Simulation summary

SnSiO$_{4}$ in Pnc2, +3.38% shear deformation between [001] and [010] | rigid-ion Morse (force field) | strain energy per atom 3.426 meV atom⁻¹ | σ$_{shear}$ 3.079 GPa
Mg$_{4}$ZnO$_{5}$ in R-3m, -0.5% [0001] uniaxial strain | rigid-ion Morse (force field) | strain energy per atom 0.189 meV atom⁻¹ | uniaxial tensile stress (negative in compression) -1.314 GPa
HgZnSSe in P3m1, +1.6% biaxial strain in the (0001) plane, other dimensions held | PBEsol | strain energy per atom 4.471 meV atom⁻¹ | ⟨σ$_{∥}$⟩ (tension positive) 1.935 GPa
PbSi$_{4}$Ge$_{5}$ in I-4m2, biaxially strained by +2% in the (001) plane | r2SCAN | strain energy per atom 7.747 meV atom⁻¹ | ⟨σ$_{∥}$⟩ (tension positive) 2.603 GPa
ScInN$_{2}$ in P-3m1, +2.4% [0001] uniaxial strain | PET-MAD-S 1.6 (machine-learned potential) | strain energy per atom 7.711 meV atom⁻¹ | uniaxial tensile stress (negative in compression) 8.548 GPa
Al4Se3S in P3m1, -0.5% biaxial strain in the (0001) plane | PBE+D3(BJ) | strain energy per atom 0.556 meV atom⁻¹ | ⟨σ$_{∥}$⟩ (tension positive) -0.602 GPa
Mn2PtPd in Pmmm, +3.6% uniaxial strain along [100], other dimensions held | PET-OMat-S (machine-learned potential) (remark: doubtful: it relaxed to a cell whose proportions differ from the given one's by over 8%) | strain energy per atom 10.26 meV atom⁻¹ | uniaxial tensile stress (negative in compression) 5.761 GPa
Sn$_{7}$Si$_{5}$ in P3m1, biaxially strained by -2% in the (0001) plane | PBEsol (remark: doubtful) | strain energy per atom 7.512 meV atom⁻¹
Al$_{4}$Te$_{2}$SeS in P3m1, biaxially strained by -1.6% in the (0001) plane | PET-OMat-S+D3(BJ) (machine-learned potential) | strain energy per atom 4.174 meV atom⁻¹ | ⟨σ$_{∥}$⟩ (tension positive) -1.603 GPa
ZnCd$_{3}$Te$_{4}$ in P-43m, -3.6% strain along the [110] axis, no transverse cell relaxation | MACE-MPA-0 (machine-learned potential) | strain energy per atom 8.667 meV atom⁻¹ | uniaxial tensile stress (negative in compression) -2.261 GPa
perite (PbBiO$_{2}$Cl), biaxially strained by -3% in the (100) plane | PBE | strain energy per atom 12.85 meV atom⁻¹ | ⟨σ$_{∥}$⟩ (tension positive) -3.508 GPa
Cd$_{2}$ZnS$_{2}$Se in Imm2, biaxially strained by -1.6% in the (010) plane | LDA | strain energy per atom 3.919 meV atom⁻¹ | ⟨σ$_{∥}$⟩ (tension positive) -1.673 GPa
WMoS$_{2}$Te$_{2}$ in P-6m2, +1% strain along the [0001] axis, no transverse cell relaxation | PBE+D3(BJ) | strain energy per atom 0.340 meV atom⁻¹ | uniaxial tensile stress (negative in compression) 0.653 GPa
HfPtSi in F-43m, +3% [001] uniaxial strain | PET-OMAD-S+D3(BJ) (machine-learned potential) | strain energy per atom 6.967 meV atom⁻¹ | uniaxial tensile stress (negative in compression) 4.122 GPa
NbWCN in P3m1, +2.4% biaxial strain in the (0001) plane, other dimensions held | PET-OMAD-S (machine-learned potential) | strain energy per atom 24.94 meV atom⁻¹ | ⟨σ$_{∥}$⟩ (tension positive) 14.84 GPa
PtNiGeSi in P2$_{1}$/m, biaxially strained by -1.5% in the (100) plane | PET-OMAD-S (machine-learned potential) | strain energy per atom 3.900 meV atom⁻¹ | ⟨σ$_{∥}$⟩ (tension positive) -2.949 GPa